Computed values

We ran CCSD(T)//ωB97X-D3(BJ) on the appearance of Cl⁺ from gaseous AlCl(OH2) under electron impact (co-products: Al(OH2) + 2 e⁻) (remark: not checked against measurements; a structure keeps a stray imaginary mode) and found that its thermochemical reaction threshold ΔE(0 K) is 18.03 eV.

When the gas-phase dissociative electron attachment e⁻ + SiHMeCl → SiMeCl + H⁻ is calculated with r2SCAN-D4//ωB97X-D3(BJ) (remark: not checked against measurements), the thermochemical reaction threshold ΔE(0 K) is 1.98 eV.

When the gas-phase ion-pair formation e⁻ + GaH3(py) → GaH3⁻ + pyridine⁺ + e⁻ (py: pyridine) is calculated with B2GP-PLYP-D3(BJ)//ωB97X-D3(BJ) (remark: not checked against measurements), the thermochemical reaction threshold ΔE(0 K) is 9.91 eV.

We ran PBE0-D3(BJ)//ωB97X-D3(BJ) on the gas-phase dissociative ionization e⁻ + HfO2 → HfO⁺ + O + 2 e⁻ (remark: not checked against measurements) and found that its thermochemical reaction threshold ΔE(0 K) is 13.17 eV.

We ran r2SCAN-D4//ωB97X-D3(BJ) on the gas-phase dissociative electron attachment e⁻ + Se(SiMe3)F → SeF + SiMe3⁻ (remark: not checked against measurements) and found that its thermochemical reaction threshold ΔE(0 K) is 2.57 eV.

We ran PBE0-D3(BJ)//ωB97X-D3(BJ) on the gas-phase dissociative electron attachment e⁻ + SiCp → Si⁻ + Cp (remark: not checked against measurements) and found that its thermochemical reaction threshold ΔE(0 K) is 1.71 eV.

We ran CCSD(T)//ωB97X-D3(BJ) on the gas-phase ion-pair formation e⁻ + GaH2Ph → GaHPh⁺ + H⁻ + e⁻ (remark: not checked against measurements) and found that its thermochemical reaction threshold ΔE(0 K) is 9.06 eV.

When the gas-phase dissociative electron attachment e⁻ + TiF4(NMe3) → TiF4⁻ + NMe3 is calculated with r2SCAN-D4//ωB97X-D3(BJ) (remark: not checked against measurements), the thermochemical reaction threshold ΔE(0 K) is -0.19 eV.

We ran PBE0-D3(BJ)//ωB97X-D3(BJ) on Br⁻ production by DEA to gas-phase GeClBr2 with GeClBr as the neutral fragment (remark: not checked against measurements) and found that its thermochemical reaction threshold ΔE(0 K) is -1.70 eV.

When the gas-phase dissociative ionization e⁻ + RuF4 → RuF3 + F⁺ + 2 e⁻ is calculated with r2SCAN-D4//ωB97X-D3(BJ) (remark: not checked against measurements), the thermochemical reaction threshold ΔE(0 K) is 21.49 eV.

We ran B2GP-PLYP-D3(BJ)//ωB97X-D3(BJ) on ion-pair dissociation of gaseous Ga(PH3) into Ga⁻ and PH3⁺ by electron impact (remark: not checked against measurements; an atom's spin-orbit lowering may be too small) and found that its thermochemical reaction threshold ΔE(0 K) is 9.76 eV.

When the gas-phase dissociative ionization e⁻ + AlMe(NH3) → Al(NH3) + CH3⁺ + 2 e⁻ is calculated with PBE0-D3(BJ)//ωB97X-D3(BJ) (remark: not checked against measurements; a structure keeps a stray imaginary mode), the thermochemical reaction threshold ΔE(0 K) is 12.82 eV.

When the gas-phase ion-pair formation e⁻ + BMeI2 → BMeI⁺ + I⁻ + e⁻ is calculated with r2SCAN-D4//ωB97X-D3(BJ) (remark: not checked against measurements), the thermochemical reaction threshold ΔE(0 K) is 6.99 eV.

When the gas-phase dissociative electron attachment e⁻ + GeMe2(tBu) → GeMe2⁻ + tBu is calculated with PBE0-D3(BJ)//ωB97X-D3(BJ) (remark: not checked against measurements), the thermochemical reaction threshold ΔE(0 K) is 1.11 eV.

When the appearance of F⁺ from gaseous PtF3 under electron impact (co-products: PtF2 + 2 e⁻) is calculated with B2GP-PLYP-D3(BJ)//ωB97X-D3(BJ) (remark: not checked against measurements), the thermochemical reaction threshold ΔE(0 K) is 19.56 eV.

When the gas-phase dissociative ionization e⁻ + RhCl2Br → RhCl2⁺ + Br + 2 e⁻ is calculated with CCSD(T)//ωB97X-D3(BJ) (remark: not checked against measurements; a ground state's spin is unsure), the thermochemical reaction threshold ΔE(0 K) is 11.77 eV.